DFT results

* Al1 O4 P1 (space group I-4, #82), Si atom occupying an Al lattice site (Si<sub>Al</sub>), 1-in-5 replacement: DFT (PBEsol) substitution energy 4.42 eV
* C2 Si1 Zr1 (space group R3m, #160), Al atom occupying a Si lattice site (Al<sub>Si</sub>), 1-in-7 replacement: AM05 (remark: doubtful: it includes the strain energy of another functional's geometry) substitution energy 0.93 eV
* Ge4 S1 Se1 Te2 (space group Pm, #6), As atom occupying a Se lattice site (As<sub>Se</sub>), 1-in-4 replacement: DFT (PBEsol) substitution energy 0.66 eV
* C2 Nb1 Ta1 (space group Pmm2, #25), O atom occupying a C lattice site (O<sub>C</sub>) (next to 2 Nb and 4 Ta), 1-in-16 replacement: DFT (PBEsol) substitution energy -4.45 eV
* Hf1 O8 Si1 Zr2 (space group I-4, #82), Ga atom occupying a Si lattice site (Ga<sub>Si</sub>), 1-in-4 replacement: DFT (PBE) (remark: doubtful: it includes the strain energy of another functional's geometry) substitution energy 4.80 eV
* Al1 Nb1 O4 (space group Pbcn, #60), Hg atom occupying an Al lattice site (Hg<sub>Al</sub>), 1-in-8 replacement: DFT (PBEsol) substitution energy 9.29 eV
* Ba2 O6 Sn1 Zr1 (space group P4/mmm, #123), Sr atom occupying a Ba lattice site (Sr<sub>Ba</sub>), 1-in-6 replacement: PET-OMat-S (machine-learned potential) substitution energy 0.07 eV
* As3 Bi1 Ga1 In3 (space group Amm2, #38), Se atom occupying an As lattice site (Se<sub>As</sub>) (next to 2 Ga and 2 In), 1-in-12 replacement: PET-OMat-S (machine-learned potential) substitution energy -0.42 eV